Simulation summary

1. CoInPd$_4$ (space group Cmmm): PET-OMat-S (machine-learned potential) (remark: without LO-TO splitting) highest Γ-point phonon frequency 200 cm⁻¹
2. Y3Ru2In (space group P4/mmm): GGA-PBEsol (remark: without LO-TO splitting) highest Γ-point phonon frequency 218 cm⁻¹
3. Cu$_5$Mg$_2$O$_7$ (space group Imm2): PET-OMat-S (machine-learned potential) (remark: doubtful: it relaxed to a cell whose proportions differ from the given one's by over 8%; without LO-TO splitting) highest Γ-point phonon frequency 547 cm⁻¹
4. CdMgSeTe (space group R3m): DFT-LDA (remark: without LO-TO splitting) highest Γ-point phonon frequency 269 cm⁻¹
5. Rb2FeBr5 (space group I4mm): PET-OMat-S (machine-learned potential) (remark: not the ground state; without LO-TO splitting) highest Γ-point phonon frequency 266 cm⁻¹
6. NaCuPS4 (space group I-4): PET-OMat-S (machine-learned potential) (remark: without LO-TO splitting) highest Γ-point phonon frequency 498 cm⁻¹
7. AlBi2In5P4 (space group P3m1): SevenNet-l3i5 (machine-learned potential) (remark: without LO-TO splitting) highest Γ-point phonon frequency 406 cm⁻¹
8. AlC$_2$RuZr$_4$ (space group P-6m2): PET-MAD-S 1.6 (machine-learned potential) (remark: without LO-TO splitting) highest Γ-point phonon frequency 525 cm⁻¹